First-principles data

crystal	symmetry	functional	theoretical band gap [eV]
Mg4STe3	Cm	r2SCAN+SOC	2.3
In2ZrF6	No. 164	HSE	3.9